First-principles data

formula & space group & system & functional & remark & result \\
\hline
RhPdO2 & R-3m & neutral O vacancy, 28-atom cell & r2SCAN meta-GGA & - & N(E) within ~0.4 eV of E$_{F}$ 0.258 states/eV per atom \\
Al$_{2}$As$_{5}$BGa$_{2}$ & Cm & neutral B interstitial, 30-atom host supercell, chemical potentials taken from the elemental phases & PET-OMat-S (machine-learned potential) & - & energy of formation 1.54 eV \\
F$_{3}$FrPb & R3c & Ga substituting for Pb, 1/6 substitution & r2SCAN meta-GGA & - & unit-cell parameter a 6.738 Å; unit-cell edge length c 16.50 Å; ⟨d⟩ from the doped site to its 6 NNs 2.103 Å; volume change per atom -4.595 % \\
AuRu$_{4}$Sc$_{5}$ & P4/mmm & (110) face, 9.1-Å-thick slab & r2SCAN-L & - & work function φ 3.98 eV \\
ZrPd2Au & I4/mmm & (100) surface, 4.0 Å film & SCAN+rVV10 & - & calculated band-gap energy 0.00 eV \\
NbS$_{6}$Sn$_{2}$ & - & nanosheet & r2SCAN-L & - & N(E) within ~0.4 eV of E$_{F}$ 0.242 states/eV per atom \\
Au$_{4}$Pd$_{3}$ & Immm & - & HSE06 hybrid DFT & doubtful: it includes the strain energy of another functional's geometry & formation enthalpy -0.13 eV atom⁻¹ \\
AlClS & P3m1 & nanosheet, 3 ML & r2SCAN meta-GGA & doubtful & EA 7.02 eV \\